Computed values

With SCAN+rVV10, we obtain for Heusler VCo2Al an energy of formation of -0.55 eV per atom.